crystal  space group  case  method  remark  result
Cu2CdTiS2Se2  C2  -  r2SCAN meta-GGA  -  mean Ti-site bond distance (CN = 4) 2.354 Å
SnPtS₂Se₂  P2/m, monoclinic  -  r2SCAN+D3(BJ)  -  cell parameter a 5.752 Å; lattice parameter b 3.699 Å; lattice parameter c 6.362 Å; density 6.575 g/cm^3; mean NN distance 2.468 Å; average nearest-neighbor distance around Se (CN = 3) 2.563 Å
Cu₃VSe₃Te  R3m, rhombohedral  -  DFT (PBEsol)  -  elastic Debye temperature θD 238.5 K
Sc2SnGeO7  Cm  -  AM05  doubtful: it includes the strain energy of another functional's geometry  heat of formation -2.5 eV/atom
Ba₃SiSe₃SO  Cm, monoclinic  -  r2SCAN meta-GGA  -  calculated band gap 3.1 eV
Zn₂HgSeTe₂  Cm, monoclinic  -  r2SCAN+rVV10  -  directionally averaged hole effective mass (harmonic mean) 0.159 m_e
Hf3Te2  I4/mmm  -0.75% biaxial strain in the (001) plane  rVV10  -  mean atomic volume 25 Å³/atom
Al5AsSb4  R3m  +3% uniaxial strain along [1-100], other dimensions held  PET-OMat-S (machine-learned potential)  -  lowest zone-center optical phonon frequency (negative if imaginary) 38.27 cm^-1
MgZn₃S₄  P4̄m2, tetragonal  -  DFT (PBEsol)  without LO-TO splitting  top zone-centre optical mode 398 cm^-1
TiSiCSn  R3m, rhombohedral  -  r2SCAN meta-GGA  -  DOS near EF (about ±0.2 eV) 0.680 states/eV per atom; average Fermi velocity 2.864 10⁵ m/s; spin polarization near EF 48.45 %; maximum local spin moment 1.250 μ_B
In₃Ga₂As₅  R3m, rhombohedral  -  DFT (PBEsol)  -  lowest zone-center optical phonon frequency (negative if imaginary) 32.80 cm^-1
Sn3Te5Se  R3  -  rVV10  -  mean atomic volume 32 Å³/atom
Cd₃Zn₂S₄Te  Imm2, orthorhombic  -  optPBE-vdW  doubtful: the gap is so narrow that the bands may be inverted  directionally averaged hole effective mass (harmonic mean) 0.550 m_e
LaCr₂Si₂C  P4/mmm, tetragonal  ε_[001] = -0.5%, uniaxial  SevenNet-0 (machine-learned potential)  -  lowest zone-center optical phonon frequency (negative if imaginary) 99.32 cm^-1
CoC₂N₂S₂  C2/m, monoclinic  at 2 GPa  r2SCAN+rVV10  without LO-TO splitting  top zone-centre optical mode 2183 cm^-1
Ta₃Ru  Pm3̄n, cubic  at the lattice parameters of Mo₃Ru  r2SCAN meta-GGA  -  electron-phonon resistivity at 300 K 17 uOhm cm
L12 TaCo3  Pm-3m  -  vdW-DF3-opt1  without LO-TO splitting  top zone-centre optical mode 269 cm^-1
AgInTe₂O₈  C2/m, monoclinic  biaxially strained by +1.5% in the (001) plane  PET-MAD-S 1.6 (machine-learned potential)  doubtful: it relaxed to a cell whose proportions differ from the given one's by over 8%; without LO-TO splitting  top zone-centre optical mode 820 cm^-1
Ti4Mo4C3N  I4mm  -  rSCAN  doubtful: it includes the strain energy of another functional's geometry  heat of formation -0.8 eV/atom
MoVN2  P-6  -  PET-MAD-S 1.6 (machine-learned potential)  -  mean atomic volume 9 Å³/atom
Zn₃AsBrCl₂  Pm, monoclinic  -  DFT (PBEsol)  -  mean atomic volume 25 Å³/atom
Ru₂O₂IBr₃  P1, triclinic  at the lattice parameters of Nb₂O₂IBr₃  HSE06 hybrid DFT  -  calculated band gap 0.0 eV
Ba2MgS2I2  I4/mmm  -  DD-RSH-CAM+SOC  -  calculated direct band gap 4.320 eV
NaLiBF₅  C2/c, monoclinic  -  PET-MAD-S 1.6 (machine-learned potential)  -  bulk modulus B0 34 GPa